Simulation summary

When Fe<sub>8</sub>Co<sub>7</sub>Ni (space group Pm-3m, no. 221) is calculated with r²SCAN, the shear modulus is 105 GPa and the Young's modulus E is 268 GPa. When MgHfSb<sub>2</sub>F<sub>12</sub> (space group P3, no. 143) is calculated with rev-vdW-DF2, the E<sub>f</sub> is -3.1 eV atom⁻¹. We ran r²SCAN on Cd<sub>4</sub>Se<sub>3</sub>S (space group P-43m, no. 215) (temperature: 300) and found that its r2SCAN-BTE phonon thermal conductivity at room temperature, maximised over all directions is 7.21 W/m·K, its average LTC at room temperature excluding isotope scattering, from r2SCAN Boltzmann transport calculations is 7.32 W/m·K, its 4ph share of heat-carrying phonon scattering at room temperature in r2SCAN is 41 %, its Λ<sub>50</sub> at room temperature (phonon BTE, r2SCAN) is 199.7 nm, its κ<sub>lat</sub> along the a axis at room temperature from the phonon Boltzmann equation in r2SCAN is 7.21 W/m·K and its κ<sub>ph</sub>(300 K) parallel to b from the Peierls–Boltzmann equation at the r²SCAN level is 7.21 W/m·K. When ThRu<sub>2</sub>B<sub>2</sub> (space group Fddd, no. 70) is calculated with r²SCAN, the average volume per atom is 15 Å³ per atom. We ran r²SCAN on SrOs<sub>3</sub>PtSb<sub>12</sub> (11-20) (space group R-3, no. 148) (remark: may be polar) and found that its E<sub>surf</sub> is 1.1 J/m². We ran r²SCAN on Zn<sub>3</sub>BeSi<sub>2</sub>O<sub>8</sub> (21-31) (space group R3, no. 146) and found that its E<sub>surf</sub> is 1.1 J/m². When Y<sub>3</sub>ZrN<sub>4</sub> (space group Cmmm, no. 65) is calculated with r²SCAN, the root mean square Fermi velocity is 9.19 10⁵ m/s, the intraband plasma frequency for a-axis polarisation is 4.90 eV, the plasma frequency along the b axis is 4.67 eV and the plasma frequency for light polarized along c is 5.02 eV. When Mg2ZnN2 (space group I4/mmm) is calculated with r²SCANh, the magnetization M is 0.0 μB/atom. We ran r²SCAN on ReRuB<sub>4</sub> (space group Pmma, no. 51) and found that its magnetization M is 0.0 μB/atom. When Ag<sub>2</sub>Cr<sub>3</sub>Hf<sub>4</sub>Si<sub>3</sub>O<sub>24</sub> (space group P1, no. 1) is calculated with r²SCAN, the formation energy with respect to competing phases is 63 meV/atom. When alpha2-Ti<sub>3</sub>Ga (10-10) is calculated with r²SCAN, the E<sub>surf</sub> is 2.1 J/m². When MgZnS<sub>2</sub> (space group Pmn2<sub>1</sub>, no. 31) is calculated with ensemble Monte Carlo (on r²SCAN's valleys corrected by HSE06), the transient electron drift velocity averaged over the initial 50 nm at 100 kV/cm is 1.57 10⁷ cm/s and the v<sub>drift</sub> (electrons, F = 100 kV/cm) is 1.75 10⁷ cm/s. When Lu<sub>2</sub>Pt<sub>2</sub>BiSb (space group I-42d, no. 122) is calculated with HSE, the calculated band gap E<sub>g</sub> is 0.0 eV. When SnSb<sub>2</sub>Se (space group R3m, no. 160) is calculated with HSE06+D3, the crystallographic density D<sub>x</sub> is 6.62 g/cm3 and the formation energy with respect to competing phases is 52 meV/atom. We ran r²SCAN on MnCo<sub>2</sub>Ni (space group Fm-3m, no. 225) and found that its magnetization M is 1.9 μB/atom. When Li2CrF4 (space group C2/m) is calculated with r²SCAN+U, the maximum local moment m<sub>max</sub> is 3.04 μB, the magnetisation μ<sub>0M</sub> is 0.00 T and the energy gain of the FM state over the most stable alternative spin configuration is -37 meV per magnetic atom. When SiC (space group Pbca, no. 61) is calculated with G0W0 from r²SCAN, the calculated direct QP gap (G₀W₀+SOC) is 3.78 eV and the calculated direct QP gap minus fundamental QP gap (G_0W_0, SOC included) is 0.06 eV. We ran r²SCAN on NaLaMn<sub>2</sub>As<sub>2</sub>O (space group P4/nmm, no. 129) and found that its E<sub>f</sub> is -1.5 eV atom⁻¹. We ran HSE on ZnGaAlGeN4 (space group I-4) and found that its calculated band gap E<sub>g</sub> is 3.7 eV. We ran r²SCAN on Ag<sub>2</sub>PdO<sub>3</sub> (11-23) (space group R3c, no. 161) (remark: may be polar) and found that its E<sub>surf</sub> is 0.9 J/m². We ran r²SCAN on Tl<sub>2</sub>Ti<sub>2</sub>O<sub>7</sub> (space group P2<sub>1</sub>2<sub>1</sub>2<sub>1</sub>, no. 19) and found that its average volume per atom is 12 Å³ per atom. When SrRh<sub>2</sub>Si<sub>2</sub> (space group I4/mmm, no. 139) is calculated with r²SCAN, the average volume per atom is 18 Å³ per atom. We ran HSE on LiZnInWN4 (space group Pc) and found that its E<sub>f</sub> is -0.3 eV atom⁻¹. When AgZn<sub>2</sub>BO<sub>4</sub> (102) (space group I-42m, no. 121) is calculated with r²SCAN, the valence band maximum below the vacuum level is 5.8 eV. When BiGeTe<sub>3</sub> (space group Cmc2<sub>1</sub>, no. 36) is calculated with r²SCAN+rVV10, the K<sub>0</sub> is 23 GPa. We ran r²SCAN on Mg<sub>2</sub>NbS<sub>2</sub>F<sub>3</sub> (space group P-6m2, no. 187) and found that its average volume per atom is 15 Å³ per atom. When RuSbAs (space group P2<sub>1</sub>/c, no. 14) (temperature: 600, bands: hse06, carriers: electrons, doping: 19) is calculated with strained cells' levels (r²SCAN, without spin-orbit coupling), the conduction-band deformation potential is 1.4 eV. We ran r²SCAN on Ba<sub>3</sub>MnO<sub>4</sub>(PO<sub>4</sub>) (space group R3m, no. 160) (element: O, hole: whole) and found that its energy separation from the first inflection point to the first maximum is 0.4 eV. We ran r²SCANh on ZnInPTe (space group R3m, no. 160) and found that its calculated direct band gap is 1.39 eV and its crystallographic density D<sub>x</sub> is 5.21 g/cm3. When HgZn<sub>3</sub>Se<sub>4</sub> (120) (space group Pmn2<sub>1</sub>, no. 31) is calculated with r²SCAN+rVV10, the E<sub>surf</sub> is 0.4 J/m². We ran r²SCAN on Cu2MgZrO4 (space group C2/m) and found that its average volume per atom is 13 Å³ per atom. We ran r²SCAN on Sn<sub>3</sub>SbO<sub>8</sub> (space group Immm, no. 71) and found that its average volume per atom is 12 Å³ per atom.